* beta-Si3N4 (0001) with 6.0 OH and 6.0 NH groups per nm², butanal adsorbed, in-plane cell area 1.50 nm²: transition-state theory on HSE06-D3(BJ)//r2SCAN+rVV10 (remark: not checked against measurements; the slab has a lower form) Arrhenius E_des for intact molecular desorption at 250 °C 0.63 eV, log10 of the molecular desorption rate constant in s⁻¹ at 150 °C 9.2, log10 of the molecular desorption rate constant in s⁻¹ at 250 °C 10.7, log10 of the molecular desorption rate constant in s⁻¹ at 350 °C 11.6, log10 of the molecular desorption rate constant in s⁻¹ at 450 °C 12.3
* clean C54-TiSi2(001) surface, MoCl5 adsorbed on a full inhibitor layer of (dimethylamino)trimethylsilane (bound by SiMe3(NMe2) → SiC3H9* + C2H6N*; 1.3 per nm²), less one molecule per cell,, in-plane cell area 1.57 nm²: transition-state theory on rev-vdW-DF2//r2SCAN+rVV10 (remark: not checked against measurements; the inhibitors move aside, over an unknown barrier; the slab has a lower form; with estimated vibrations) Arrhenius E_des for intact molecular desorption at 400 °C 7.11 eV, log10 of the molecular desorption rate constant in s⁻¹ at 250 °C -49.1, log10 of the molecular desorption rate constant in s⁻¹ at 400 °C -33.8, log10 of the molecular desorption rate constant in s⁻¹ at 550 °C -24.2
* amorphous SiO2 with 4.1 OH per nm², dichlorodimethylsilane adsorbed, 1.45 nm² cell: transition-state theory on optB88-vdW//r2SCAN+rVV10 (remark: not checked against measurements; one patch of a glass that a learned potential made; the slab has a lower form) Arrhenius E_des for intact molecular desorption at 250 °C 0.88 eV, log10 of the molecular desorption rate constant in s⁻¹ at 150 °C 5.8, log10 of the molecular desorption rate constant in s⁻¹ at 250 °C 7.8, log10 of the molecular desorption rate constant in s⁻¹ at 350 °C 9.2, log10 of the molecular desorption rate constant in s⁻¹ at 450 °C 10.1
* amorphous HfO2 with 6.7 OH/nm², HfCl4 adsorbed on a full inhibitor layer of 2,2,6,6-tetramethyl-3,5-heptanedione (enol) (bound by Hthd + OH* → C11H19O2* + H2O; 1.7 per nm²), less one molecule per cell,, in-plane cell area 1.19 nm²: transition-state theory on optB88-vdW//r2SCAN+rVV10 (remark: not checked against measurements; one patch of a glass that a learned potential made; with estimated vibrations) Arrhenius E_des for intact molecular desorption at 250 °C 2.48 eV, log10 of the molecular desorption rate constant in s⁻¹ at 150 °C -11.3, log10 of the molecular desorption rate constant in s⁻¹ at 250 °C -5.7, log10 of the molecular desorption rate constant in s⁻¹ at 350 °C -1.8
* H-passivated Si(100)-2×1 with each dimer atom bonded to one H, MoCl5 adsorbed, in-plane cell area 1.18 nm²: transition-state theory on HSE06-D3(BJ)//r2SCAN+rVV10 (remark: not checked against measurements) Arrhenius E_des for intact molecular desorption at 250 °C 0.89 eV, log10 of the molecular desorption rate constant in s⁻¹ at 150 °C 5.8, log10 of the molecular desorption rate constant in s⁻¹ at 250 °C 7.9, log10 of the molecular desorption rate constant in s⁻¹ at 350 °C 9.3, log10 of the molecular desorption rate constant in s⁻¹ at 450 °C 10.2
* amorphous Si2N2O with 1.7 NH2, 3.4 OH and 3.4 NH per nm², HfCl4 adsorbed on a full inhibitor layer of (dimethylamino)trimethylsilane (bound by SiMe3(NMe2) + H* → SiC3H9* + C2H7N; 2.5 per nm²), less one molecule per cell,, 1.18 nm² cell: transition-state theory on r2SCAN+rVV10 (remark: not checked against measurements; one patch of a glass that a learned potential made; the slab has a lower form; with estimated vibrations) Arrhenius E_des for intact molecular desorption at 250 °C 1.09 eV, log10 of the prefactor of molecular desorption in s⁻¹ at 250 °C 18.5, log10 of the molecular desorption rate constant in s⁻¹ at 150 °C 5.5, log10 of the molecular desorption rate constant in s⁻¹ at 250 °C 8.0, log10 of the molecular desorption rate constant in s⁻¹ at 350 °C 9.7
* amorphous Al2O3 with 7.2 OH/nm², H2O adsorbed on a full inhibitor layer of aniline (bound by aniline + OH* → C6H6N* + H2O; 4.5 per nm²), in-plane cell area 1.11 nm²: transition-state theory on ωB97M-V//r2SCAN+rVV10 (remark: r2SCAN+rVV10 missed its lab check on layers' densities and losses; one patch of a glass that a learned potential made; the slab has a lower form) Arrhenius E_des for intact molecular desorption at 250 °C 0.79 eV, log10 of the molecular desorption rate constant in s⁻¹ at 150 °C 7.4, log10 of the molecular desorption rate constant in s⁻¹ at 250 °C 9.3, log10 of the molecular desorption rate constant in s⁻¹ at 350 °C 10.5, log10 of the molecular desorption rate constant in s⁻¹ at 450 °C 11.3
* W native oxide, modeled as a-WO3 with 4.1 OH/nm², bis(ethylcyclopentadienyl)ruthenium adsorbed on a full inhibitor layer of trimethoxy(propyl)silane (bound by Si(nPr)(OMe)3 + H* → SiC5H13O2* + CH4O; 2.0 per nm²), less one molecule per cell,, in-plane cell area 1.46 nm²: transition-state theory on optB88-vdW//r2SCAN+rVV10 (remark: not checked against measurements; one patch of a glass that a learned potential made; with estimated vibrations) Arrhenius E_des for intact molecular desorption at 250 °C 1.28 eV, log10 of the molecular desorption rate constant in s⁻¹ at 150 °C 2.9, log10 of the molecular desorption rate constant in s⁻¹ at 250 °C 5.9, log10 of the molecular desorption rate constant in s⁻¹ at 350 °C 7.9
* clean molybdenum (110) surface, tricarbonyl(trimethylenemethane)ruthenium adsorbed on a full inhibitor layer of bis(dimethylamino)dimethylsilane (bound by SiMe2(NMe2)2 → SiC6H17N2* + ½ H2; 2.0 per nm²), less one molecule per cell,, in-plane cell area 1.54 nm²: transition-state theory on optB88-vdW//r2SCAN+rVV10 (remark: not checked against measurements; the adsorbed molecule has taken so much charge that it has all but reacted; the inhibitors move aside, over an unknown barrier; with estimated vibrations) Arrhenius E_des for intact molecular desorption at 250 °C 4.82 eV, log10 of the molecular desorption rate constant in s⁻¹ at 150 °C -37.6, log10 of the molecular desorption rate constant in s⁻¹ at 250 °C -26.6, log10 of the molecular desorption rate constant in s⁻¹ at 350 °C -19.2
* clean ruthenium (0001) surface, (1-ethyl-1,4-cyclohexadiene)(ethylbenzene)ruthenium adsorbed on a full inhibitor layer of pyridine (bound by pyridine → pyridine*; 2.5 per nm²), less one molecule per cell,, in-plane cell area 1.57 nm²: transition-state theory on r2SCAN+rVV10 (remark: not checked against measurements; with estimated vibrations) Arrhenius E_des for intact molecular desorption at 250 °C 1.69 eV, log10 of the prefactor of molecular desorption in s⁻¹ at 250 °C 18.6, log10 of the molecular desorption rate constant in s⁻¹ at 150 °C -1.6, log10 of the molecular desorption rate constant in s⁻¹ at 250 °C 2.3, log10 of the molecular desorption rate constant in s⁻¹ at 350 °C 4.9
* amorphous TiO2 with 4.1 OH/nm², tricarbonyl(trimethylenemethane)ruthenium adsorbed on a full inhibitor layer of butanethiol (bound by BuSH + OH* → C4H9S* + H2O; 2.7 per nm²), in-plane cell area 1.46 nm²: transition-state theory on r2SCAN+rVV10 (remark: not checked against measurements; one patch of a glass that a learned potential made; with estimated vibrations) Arrhenius E_des for intact molecular desorption at 250 °C 0.64 eV, log10 of the prefactor of molecular desorption in s⁻¹ at 250 °C 17.6, log10 of the molecular desorption rate constant in s⁻¹ at 150 °C 9.9, log10 of the molecular desorption rate constant in s⁻¹ at 250 °C 11.4, log10 of the molecular desorption rate constant in s⁻¹ at 350 °C 12.3
* clean (100) surface of TiN, TiCl4 adsorbed on a full inhibitor layer of acetylacetone (enol) (bound by Hacac → C5H7O2* + ½ H2; 3.4 per nm²), in-plane cell area 1.78 nm²: transition-state theory on r2SCAN+rVV10 (remark: not checked against measurements; the adsorbed precursor is ionized, so this holds only at about one per cell; with estimated vibrations) Arrhenius E_des for intact molecular desorption at 250 °C 0.90 eV, log10 of the prefactor of molecular desorption in s⁻¹ at 250 °C 16.2, log10 of the molecular desorption rate constant in s⁻¹ at 150 °C 5.4, log10 of the molecular desorption rate constant in s⁻¹ at 250 °C 7.5, log10 of the molecular desorption rate constant in s⁻¹ at 350 °C 8.9
* clean tungsten (110) surface, MoOCl4 adsorbed on a full inhibitor layer of butanal (bound by butanal → C4H7O* + ½ H2; 4.0 per nm²), in-plane cell area 1.48 nm²: transition-state theory on rev-vdW-DF2//r2SCAN+rVV10 (remark: not checked against measurements; it binds more strongly between the inhibitors; rates may be too high at low temperature; the adsorbed precursor is ionized, so this holds only at about one per cell; with estimated vibrations) Arrhenius E_des for intact molecular desorption at 400 °C 0.92 eV, log10 of the molecular desorption rate constant in s⁻¹ at 250 °C 7.7, log10 of the molecular desorption rate constant in s⁻¹ at 400 °C 9.7, log10 of the molecular desorption rate constant in s⁻¹ at 550 °C 10.9
* hydroxylated m-ZrO2(-111) surface (4.5 bridging OH/nm²), bis(ethylcyclopentadienyl)ruthenium adsorbed on a full inhibitor layer of acetic acid (bound by AcOH + OH* → C2H3O2* + H2O; 4.5 per nm²), in-plane cell area 1.33 nm²: transition-state theory on HSE06-D3(BJ)//r2SCAN+rVV10 (remark: not checked against measurements; with estimated vibrations) Arrhenius E_des for intact molecular desorption at 250 °C 0.92 eV, log10 of the molecular desorption rate constant in s⁻¹ at 150 °C 7.3, log10 of the molecular desorption rate constant in s⁻¹ at 250 °C 9.4, log10 of the molecular desorption rate constant in s⁻¹ at 350 °C 10.8
* adsorbate-free Ge(100) with p(2×2) dimer buckling, PCl3 adsorbed, in-plane cell area 1.28 nm²: transition-state theory on r2SCAN+rVV10 Arrhenius E_des for intact molecular desorption at 250 °C 0.84 eV, log10 of the prefactor of molecular desorption in s⁻¹ at 250 °C 16.7, log10 of the molecular desorption rate constant in s⁻¹ at 150 °C 6.7, log10 of the molecular desorption rate constant in s⁻¹ at 250 °C 8.6, log10 of the molecular desorption rate constant in s⁻¹ at 350 °C 9.9, log10 of the molecular desorption rate constant in s⁻¹ at 450 °C 10.8
* amorphous Ta2O5 with 4.7 OH per nm², bis(ethylcyclopentadienyl)ruthenium adsorbed, 1.27 nm² cell: transition-state theory on r2SCAN+rVV10 (remark: not checked against measurements; one patch of a glass that a learned potential made; the slab has a lower form) Arrhenius E_des for intact molecular desorption at 250 °C 1.29 eV, log10 of the prefactor of molecular desorption in s⁻¹ at 250 °C 17.7, log10 of the molecular desorption rate constant in s⁻¹ at 150 °C 2.4, log10 of the molecular desorption rate constant in s⁻¹ at 250 °C 5.3, log10 of the molecular desorption rate constant in s⁻¹ at 350 °C 7.3, log10 of the molecular desorption rate constant in s⁻¹ at 450 °C 8.7